lead squarate (PbC₄O₄) (I4₁/amd), neutral O self-interstitial, 36-atom simulation cell by HSE06 => largest displacement of a host atom 0.370 Å
La5CoSn (P4/mmm), Rh substituting for Co, 1 in 4 by r²SCAN => DOS within ~0.4 eV of EF 1.118 states/eV per atom
Ca₂NiZn₇ (P4̄m2) by OFR2 (remark: doubtful) => DOS within ~0.4 eV of EF 0.458 states/eV per atom
La₃LuO₆ (R3̄), neutral O vacancy (site 2 of 2), 40-atom cell, chemical potentials of the pure elements by HSE06 => formation energy 6.63 eV